First-principles data

At the scalar-relativistic Hartree-Fock level, an isolated pair of neutral B and Pt atoms (lowest electronic state found, head-on collision, by centre-of-mass energy) (remark: not checked against measurements; lacks spin-orbit coupling, which matters here) shows a minimum internuclear distance at a collision energy of 1 eV of 1.405 Å, a minimum internuclear distance at a collision energy of 3 eV of 1.343 Å, a minimum internuclear distance at a collision energy of 10 eV of 1.213 Å, a minimum internuclear distance at a collision energy of 30 eV of 1.044 Å and a minimum internuclear distance at a collision energy of 100 eV of 0.831 Å.